Rb3KCa2Pb2 (Pm), biaxial ε_∥ = +0.5%, (100) plane
functional: r2SCAN
atomic volume: 52.5 Å^3/atom

RhCo2Ru2Al5 (P4/mmm)
functional: HSE06
atomic volume: 12.4 Å^3/atom